First-principles data

With optB86b-vdW, we obtain for a 4-layer GaS stack with AbbA BaaB AbbA BaaB stacking (atomic planes listed from the bottom, A/B/C for anions and a/b/c for cations) (remark: not checked against measurements) an in-plane lattice constant held at the single-layer value of 3.592 angstrom, a potential step ΔV (upper minus lower vacuum) of 0.0 mV and an out-of-plane polarization P_2D (positive upward) of 0.000 pC/m.
Calculations on a Hf atom (bonded to 6 O at 2.02 to 2.34 Å; 2.1 Å from the defect's centre; 6.3 Å into the orthorhombic Hf0.5Zr0.5O2 from the interface) at an O vacancy (charge -2; 5.9 Å into the orthorhombic Hf0.5Zr0.5O2 from the interface) in a stack of layer of (100)-oriented o-Hf0.5Zr0.5O2 with an amorphous SiO2 underlayer with HSE (remark: one small model of the interface; the alloy is an ordered stand-in) yield a Hf IAO charge (ground state) of 1.27 e.
Calculations on the F-Mg pair (F_O–Mg_Al) in sapphire (aluminum oxide) (charge +1, spin 1/2, about C1 symmetry, nucleus: Mg with 1 F at 1.93 Å and 5 O at 1.93 to 2.22 Å, part of the defect, 2.22 Å from the atom with the most spin) with DD-PBE0 on HSE06 geometries (remark: HSE06, which gave the structure, may spread the hole too far) yield an e²qQ/h for ²⁵Mg of 17.2 MHz and a Voronoi atomic spin population ρ of 0.006 electrons.
With r²SCAN+rVV10, we obtain for the etch step SF6(g) → 4 F (each on 1 Si) + SF2 (on 1 C) (SF6 breaking its S-F bond) on bare 4H-SiC(11-20) (1.07 nm² cell) (remark: not checked against measurements; a spin crossing wasn't calculated) an E(TS) − E(adsorbed state) of 0.20 eV, a relative energy of the transition state, with the separated reactants as zero of -0.10 eV and a max_(i<j) (Ej − Ei) along the reaction path of 0.20 eV.
With ωB97M-V/SMD//B3LYP-D4, we obtain for acidic V–O hydrolysis (cluster: VO(OH)2-OVO(OH)2, model for: V2O5, etchant: aq. H3O⁺) (3 extra explicit H2O, [etchant] = 1 M, hydrolysis pathway) (remark: this method missed its lab check; includes the metal's uptake of water; the metal may hold too few waters; forms with a further bridge, which can be much lower, were left out) a Gibbs free energy of association of the separated reactants into the reactant complex at 25 °C of 41.5 kJ/mol.
Calculations on the etch step (*N)2SiF2 + Cl(g) → (*N)SiClF2 + *N• (Cl• breaking the Si-N back bond, from the Si side; once the site has reacted with 1 HF; the site also has a dative bond to *NH2) on β-Si3N4(0001) surface terminated with 6.0 F and 6.0 NH per nm² (surface area of 1.50 nm² per cell) with rev-vdW-DF2//r²SCAN+rVV10 (remark: r2SCAN+rVV10 missed its lab check on barriers; any barrier to the etchant's arrival is left out; semilocal DFT tends to lower or remove radicals' barriers; the gas has taken charge in one state, which semilocal DFT tends to put too low; the saddle covers only a later part of the step; the saddle may be that of another motion) yield an E(TS) − E(adsorbed state) of 0.45 eV and a max_(i<j) (Ej − Ei) along the reaction path of 0.45 eV.
With r²SCAN-D4//ωB97X-D3(BJ), we obtain for the gas-phase dissociative ionization e⁻ + Si(NMe2)2(NEtMe) → Si(NMe2)(NEtMe) + NMe2⁺ (rearranged) + 2 e⁻ (remark: not checked against measurements) a thermochemical reaction threshold ΔE(0 K) of 8.00 eV.
With rev-vdW-DF2, we obtain for an ordered monolayer of the amine C12H27N (R-NH2 → RNH2*, R = dodecyl) on bare Ru(10-10) surface (packing density 3.49 molecules/nm², 2 per supercell) a number of gauche defects in the chains of 0 per cell, an average number of bonds formed with the substrate of 1 per molecule and a mean d(N_mol–Ru_surf) of 2.19 angstrom.
With rev-vdW-DF2 on r²SCAN+rVV10 geometries, we obtain for one F atom on a suspended h-BN monolayer with a six-atom vacancy formed by removing one ring (remark: r2SCAN+rVV10 missed the one such barrier measured; the top is no saddle, but the path's highest minimum; only between two bound sites, not for getting free; leaving the opening costs more; partly strain, at r2SCAN+rVV10's lattice constant) an energy barrier for passing through the sheet from the landing site of 0.00 eV.
With r²SCAN, we obtain for an O atom (bonded to 2 In and 1 Zn; 3.61 Å from the defect) at an O vacancy (charge +2; the missing O was bonded to 2 Ga and 1 Zn; nearest metals Zn at 2.1 Å, Ga at 2.4 Å, Zn at 2.9 Å, Ga at 2.9 Å and In at 3.1 Å) in InGaZnO4 in the amorphous phase (remark: not checked against measurements; a learned potential made the glass; without the cell's charged background, about 0.2 eV higher per unit of positive charge; with the core hole its sign may differ) an O 1s XPS binding energy shift (initial-state approximation) referenced to the mean of all O sites in the defect-free film of -0.41 eV and an initial-state O 1s core-level binding energy shift relative to the same atom in the defect-free structure of 0.00 eV.
Calculations on substitutional Rh on the Ta site in orthorhombic tantalum(V) nitride (Cmcm, #63) (8f position, CN = 6 (N), average neighbour distance 2.09 Å) with DD-RSH-CAM (remark: this charge state isn't settled) yield a minimum Rh–N interatomic distance in charge state +2 of 1.99 angstrom, a Rh off-site displacement, q = +2 of 0.18 angstrom, a minimum Rh–N interatomic distance in charge state -2 of 2.07 angstrom and a Rh off-site displacement, q = -2 of 0.12 angstrom.
Calculations on substitutional Rh on the Ga site in cubic gallium(III) phosphide (net spin moment: 0 μB for charge +2, 1 μB for charge +1) with DD-r²SCAN yield a mass-weighted displacement ΔQ between charge states +2 and +1 of 1.99 amu^½ Å and a ΔR_max between charge states +2 and +1 of 0.13 angstrom.
Calculations on the surface reaction CH2CHCCH_ads → CHCHCCH_ads + H_ads on tetragonal MoSi2(110) terminated by both Mo and Si atoms with rev-vdW-DF2 yield a C-H bond length in the transition state (breaking bond) of 1.68 angstrom, a ν‡ (magnitude of the imaginary frequency, fixed slab) of 812 cm⁻¹, a total net Bader charge of the adsorbed species in the TS geometry of -2.38 e and a ZPE difference between transition state and initial state of -0.19 eV.
With PBE0-D3(BJ)/SMD//B3LYP-D4, we obtain for the aqueous cleavage of the Si-Cl bond of Si(SiH3)3-Cl (a cluster model of silicon after a halogen's etch) by HF2⁻ (2 further explicit waters, etchant at 1 mol/L, associative path) (remark: this method missed its lab check) a Gibbs free energy of association of the separated reactants into the reactant complex at 25 °C of 26.0 kJ/mol, a Gibbs free energy change for forming the intermediate adduct from the separated reactants at 25 °C of -0.5 kJ/mol and a Gibbs free energy of the product complex relative to the separated reactants at 25 °C of -12.9 kJ/mol.
With r²SCAN+rVV10, we obtain for the band of the Si-O stretch of OH bonded to Si (mixed with the bend of OH bonded to Si; motion of the slab's own bonds; the higher in wavenumber of 2 such; 2 modes per cell) at the reacting site after the step O-H* + Hf(MeCp)2Me(OMe) → O-Hf(MeCp)2Me* + MeOH on SiO2(101) (α-cristobalite, 4.9 single silanols/nm²) (in-plane cell area of 1.6 nm²) (remark: such values missed their lab check in r2SCAN+rVV10; the product may have lower forms) a harmonic wavenumber of the lowest mode in the band of 967 cm⁻¹, a highest harmonic frequency in the band of 978 cm⁻¹, a harmonic infrared absorption frequency for surface-normal polarisation of 973 cm⁻¹ and a harmonic wavenumber ν̃ probed by an in-plane electric field of 968 cm⁻¹.
With harmonic transition-state theory on RPBE//rev-vdW-DF2, we obtain for the reaction Rh(EtCp)(chd)* → Rh(EtCp)* + chd* on Rh(111) precovered with 1.3 (EtCp) per nm² (1.57 nm² cell, chd: 1,3-cyclohexadiene) (remark: a lower path may have been missed; only an estimate, as no saddle converged; may be too fast, as any rise to the separated fragments isn't counted; the reactant is unbound in this method, so this means little) a log10 k_fwd (s⁻¹) at 200 °C of -24.3, a log10 k_fwd (s⁻¹) at 300 °C of -17.7 and a log10 k_fwd (s⁻¹) at 400 °C of -13.1.